Simulation summary

Q: What does DFT-PBEsol give for Al_Si (next to 6 Co, 1 Ru and 6 Si) in RuCo3Si4 (R3, #146) (25% Al)?
A: The density of states N(E) averaged over approximately E_F ± 0.4 eV is 0.639 states/eV per atom, the near-E_F spin polarization is -17.42 %, the total spin magnetic moment of the cell is 1.288 μB and the largest atomic spin magnetic moment is 0.395 μB.

Q: What does rSCAN give for Bi_Te (site 2 of 4) in ordered Zr0.5Ti0.5PtTe4 (P2/m, #10) (6.25% Bi)?
A: The density of states N(E) averaged over approximately E_F ± 0.4 eV is 0.420 states/eV per atom.

Task: estimate the DFT-PBE result for TiTaRu2 (P4/mmm, #123).
Answer: density of states N(E) averaged over approximately E_F ± 0.4 eV 0.774 states/eV per atom

Task: estimate the DFT-PBEsol result for Ge_i[0] in Si2CGe (R3m, #160) (28-atom cell).
Answer: density of states N(E) averaged over approximately E_F ± 0.4 eV 0.202 states/eV per atom

Task: estimate the DFT-PBEsol result for BiTaN2S (P-6m2, #187).
Answer: density of states N(E) averaged over approximately E_F ± 0.4 eV 0.153 states/eV per atom

Q: What does DFT-PBEsol give for C_N (next to 4 Hf and 2 Ti) in ordered Hf0.5Ti0.5N (P4/mmm, #123) (under +2% of biaxial strain in the (001) plane, 1 in 16)?
A: The density of states N(E) averaged over approximately E_F ± 0.4 eV is 0.400 states/eV per atom.

Q: What does DFT-r2SCAN give for Al_Sn in Sn2CGe (P-4m2, #115) (1 in 16)?
A: The density of states N(E) averaged over approximately E_F ± 0.4 eV is 0.176 states/eV per atom.

Q: What does DFT-r2SCAN give for HfTaSe3Te (Pm, #6)?
A: The density of states N(E) averaged over approximately E_F ± 0.4 eV is 0.398 states/eV per atom.

Q: What does rev-vdW-DF2 give for S_Se (next to 3 Ti) in TiPtSe4 (P-3m1, #164) (1 in 16)?
A: The density of states N(E) averaged over approximately E_F ± 0.4 eV is 0.310 states/eV per atom.

Q: What does DFT-PBEsol give for V_W[0] in ordered W0.25Mo0.75N (P-3m1, #164) (32-atom cell)?
A: The density of states N(E) averaged over approximately E_F ± 0.4 eV is 0.379 states/eV per atom.

Task: estimate the DFT-r2SCAN result for BaPtSb (P-6m2, #187) (remark: doubtful).
Answer: density of states N(E) averaged over approximately E_F ± 0.4 eV 0.508 states/eV per atom

Q: What does DFT-r2SCAN give for Sb_As in Ga2AsBi (R3m, #160) (1 in 13)?
A: The density of states N(E) averaged over approximately E_F ± 0.4 eV is 0.079 states/eV per atom.

Task: estimate the DFT-PBEsol result for ordered Hf0.5Zr1.5CN (Cm, #8).
Answer: density of states N(E) averaged over approximately E_F ± 0.4 eV 0.251 states/eV per atom

Q: What does rev-vdW-DF2 give for V_Cr[0] in chromium (Cr) (Im-3m, #229) (32-atom cell)?
A: The density of states N(E) averaged over approximately E_F ± 0.4 eV is 0.797 states/eV per atom.

Q: What does DFT-PBEsol give for YTaW4 (F-43m, #216)?
A: The density of states N(E) averaged over approximately E_F ± 0.4 eV is 0.470 states/eV per atom.

Q: What does DFT-PBEsol give for S_Te (next to 3 Pt) in PtPdTe4 (P-3m1, #164) (1 in 16)?
A: The density of states N(E) averaged over approximately E_F ± 0.4 eV is 0.435 states/eV per atom.